First-principles data

- C15H13NO3 (P-1): r2SCAN+SOC VB spin splitting 0.00 meV, valence-band spin-splitting coefficient α 0.00 eV Å, conduction-band spin splitting Δ_c 0.00 meV, conduction-band spin-splitting constant α 0.00 eV Å